Simulation summary

According to harmonic transition-state theory on optB88-vdW//rev-vdW-DF2, the reaction MoCp(CO)2(NO)* → Mo(CO)2(NO)* + (Cp)* on Mo(321) (remark: the same calculation in rev-vdW-DF2 missed its lab check on barriers; it probably has a faster way to split; only an estimate, as no saddle converged; further bonds break past the saddle) has a log10 k_f(200 °C) in s⁻¹ of 1.4, a log10 k_f(300 °C) in s⁻¹ of 3.8, a log10 k_f(400 °C) in s⁻¹ of 5.5, a log10 k_b (s⁻¹ per site, unit coverages) at 300 °C of -2.9 and a base-10 logarithm of the reactive sticking coefficient at 300 °C of 0.0.
At the harmonic transition-state theory on RPBE//rev-vdW-DF2 level, CCHCHC(O)CHC* dissociation into CHCHC* and CCHCO* on Ru(10-15) shows a log10 k_f(200 °C) in s⁻¹ of 10.6, a log10 k_f(300 °C) in s⁻¹ of 11.1, a log10 k_f(400 °C) in s⁻¹ of 11.5 and a log10 k_b (s⁻¹ per site, unit coverages) at 300 °C of 5.3.
According to harmonic transition-state theory on r2SCAN+rVV10//rev-vdW-DF2, the reaction RhCl(PF3)2* → Rh(PF3)2* + Cl* on Rh(111) precovered with 2.5 Cl per nm² (1.57 nm² cell) (remark: the same calculation in rev-vdW-DF2 missed its lab check on clean surfaces' barriers; it may split as it lands; the slab's lower magnetic state isn't used; may be too fast, as any rise to the separated fragments isn't counted) has a log10 k_f(200 °C) in s⁻¹ of 11.9, a log10 k_f(300 °C) in s⁻¹ of 12.1 and a log10 k_f(400 °C) in s⁻¹ of 12.2.